DFT results

Crystal; Symmetry; Functional; Result
ScTaGeO; P-6m2; MACE-MPA-0 (machine-learned potential); "isotropic shear modulus μ (Hill approximation) 53.23 GPa; Hill-averaged Young's modulus 143.0 GPa; elastic stiffness constant C11 232.3 GPa; elastic stiffness constant C12 103.7 GPa; elastic stiffness constant C13 123.1 GPa; elastic stiffness constant C33 203.1 GPa"
Ta5TiC3Si3; Cm; PET-OMAD-S (machine-learned potential); "isotropic shear modulus μ (Hill approximation) 72.24 GPa; Hill-averaged Young's modulus 193.3 GPa"
Ni3Au2CuSn6; P-3m1; PET-OMat-S (machine-learned potential); "isotropic shear modulus μ (Hill approximation) 36.97 GPa; Hill-averaged Young's modulus 97.82 GPa; elastic stiffness constant C11 128.6 GPa; elastic stiffness constant C12 74.10 GPa; elastic stiffness constant C13 65.76 GPa; elastic stiffness constant C33 163.4 GPa"
CdMg4S3Se2; R3m; PET-MAD-S 1.6 (machine-learned potential); "isotropic shear modulus μ (Hill approximation) 18.46 GPa; Hill-averaged Young's modulus 49.68 GPa; elastic stiffness constant C11 80.36 GPa; elastic stiffness constant C12 44.42 GPa; elastic stiffness constant C13 35.88 GPa; elastic stiffness constant C33 90.49 GPa"
Sn2GeSiO8; P2/m; MACE-MPA-0 (machine-learned potential); "isotropic shear modulus μ (Hill approximation) 113.2 GPa; Hill-averaged Young's modulus 286.5 GPa; ν_VRH 0.266; polycrystalline P-wave velocity 7.659 km s⁻¹; polycrystalline shear wave velocity 4.327 km s⁻¹; Debye temperature (elastic) 650.8 K"
IrAgCu2; P2/m; PET-OMat-S (machine-learned potential); "isotropic shear modulus μ (Hill approximation) 52.99 GPa; Hill-averaged Young's modulus 143.7 GPa; ν_VRH 0.356; polycrystalline P-wave velocity 4.335 km s⁻¹; polycrystalline shear wave velocity 2.052 km s⁻¹; Debye temperature (elastic) 284.6 K"
MnFe2Pd3Ni6; Pmm2; PET-OMat-S (machine-learned potential); "isotropic shear modulus μ (Hill approximation) 78.47 GPa; Hill-averaged Young's modulus 203.1 GPa; ν_VRH 0.294; polycrystalline P-wave velocity 5.362 km s⁻¹; polycrystalline shear wave velocity 2.896 km s⁻¹; Debye temperature (elastic) 415.8 K"
Ba2BiNbO6; P4/mmm; MACE-MPA-0 (machine-learned potential); "isotropic shear modulus μ (Hill approximation) 49.60 GPa; Hill-averaged Young's modulus 128.7 GPa; elastic stiffness constant C11 215.6 GPa; elastic stiffness constant C12 53.24 GPa; elastic stiffness constant C13 51.00 GPa; elastic stiffness constant C33 210.0 GPa"